| Crystal | Symmetry | Method | Remark | Result |
|---|---|---|---|---|
| GeSiTa2Zr2 | Imma | r2SCAN+rVV10 | doubtful: it includes the strain energy of another functional's geometry | energy of formation -0.74 eV/atom |
| AgF3Na2 | Immm | DD-r2SCANH | - | theoretical band gap 6.13 eV |